Computed values

* thermal ALD of CuAl2 on Al/Cu-terminated θ-CuAl2(101) from [Cu(Me-amd)]2, then AlI3, then H2, doses: 10 Pa for 2 s then 100 Pa for 10 s then 100 Pa for 10 s, with 5 s purges, Me-amd: N,N'-dimethylacetamidinate: a mean-field microkinetic model on RPBE//rev-vdW-DF2 (worse than guessing on published processes) (remark: this model missed its lab check; growth from the precursor alone may be false; the precursor already loosens a ligand as it lands; the model has no sink for the precursor's carbon, so any that stays limits growth; saturation is unsure, as dense layers rebuild the surface; unlimited, CVD-like growth from an endless supply of gas, off the film's composition, with solid C favoured; not yet steady) net areal density of Al atoms added per cycle at 300 °C 0.00 atoms/nm², net areal density of Cu atoms added per cycle at 300 °C 2.8 atoms/nm²
* thermal ALD of NiAl on Al/Ni-terminated NiAl(110) with the dosing sequence Ni(C2H5C5H4)2 → AlH(CH3)2, doses: 10 Pa for 2 s then 100 Pa for 10 s, with 5 s purges: a mean-field microkinetic model on rev-vdW-DF2 (worse than guessing on published processes) (remark: this model missed its lab check; growth from the precursor alone may be false; the model has no sink for the precursor's carbon, so any that stays limits growth; saturation is unsure, as dense layers rebuild the surface; the cycles deposit an excess of the co-reactant's metal, with solid C favoured; the co-reactant alone keeps depositing its own metal; the precursor alone deposits more if its residues can form a compound; not yet steady) net areal density of Al atoms added per cycle at 400 °C 44 atoms/nm²
* thermal ALD of CuAl on Al/Cu-terminated η2-CuAl(001) (axes b < c < a) from [Cu(iPr-amd)]2, then Al(CH3)3, doses: 10 Pa for 2 s then 100 Pa for 10 s, with 5 s purges, iPr-amd: N,N'-diisopropylacetamidinate: a mean-field microkinetic model on r²SCAN+rVV10//rev-vdW-DF2 (worse than guessing on published processes) (remark: this model missed its lab check; growth from the precursor alone may be false; the precursor already loosens a ligand as it lands; the model has no sink for the precursor's carbon, so any that stays limits growth; saturation is unsure, as dense layers rebuild the surface; no growth of CuAl, with solid C favoured; that may be false, as this functional puts deposition too far uphill) net areal density of Al atoms added per cycle at 200 °C 0.0071 atoms/nm², net areal density of Cu atoms added per cycle at 200 °C 0.00 atoms/nm²
* thermal ALD of Ni2Al3 on Al-terminated Ni2Al3(10-11) from Ni(CH2CHCH2)Cp, then AlH3(N(CH3)3), doses: 10 Pa for 2 s then 100 Pa for 10 s, with 5 s purges: a mean-field microkinetic model on optB88-vdW//rev-vdW-DF2 (worse than guessing on published processes) (remark: this model missed its lab check; growth from the precursor alone may be false; the model has no sink for the precursor's carbon, so any that stays limits growth; some by-products' volatility is assumed; the cycles deposit an excess of the co-reactant's metal, with solid C favoured; the co-reactant alone keeps depositing its own metal) net areal density of Al atoms added per cycle at 200 °C 440000 atoms/nm², net areal density of Ni atoms added per cycle at 200 °C 0.00 atoms/nm²